Simulation summary

Cu₃BiSe₄(102) surface in I4̄2m, terminated by Se over BiCu₃Se₂
functional: r²SCAN
γ_surf: 0.28 J m-2

Pt₂SrS₄(010) surface in P2₁/m, terminated by half a plane of PtS₂ over SrPtS₂, from the bulk band edges
functional: r²SCAN
electron affinity (EA): 4.53 eV

SiSe2 in P21/c, N on Se's site, site 4e at 0.42 0.17 0.4
functional: r2SCAN+rVV10 with HSE06 band edges
remark: further charges may be stable
unpaired electron number in the q = 0 state: 1
unpaired electron number in the q = -1 state: 0.00

Ti₅C₄O(0001) surface in R3̄m, terminated by half a plane of O over Ti
functional: r²SCAN
azimuthally averaged tensile surface stress: -0.1 N/m

AlRu₆Si₅(011) surface in Immm, terminated by half a plane of Al over Ru
functional: r²SCAN
azimuthally averaged tensile surface stress: 2.3 N/m

PdSrBa in P3m1
functional: r2SCAN+rVV10
heat of formation: -0.39 eV atom⁻¹

olivine-type SnCa₂S₄(121) surface, terminated by S over 2 S
functional: r2SCAN+rVV10
γ_surf: 0.65 J m-2

CuFe2InSe4 in I-42m, (001) surface, ending in half a plane of Fe over 2 Se, from the bulk band edges
functional: HSE
electron affinity (EA): 4.96 eV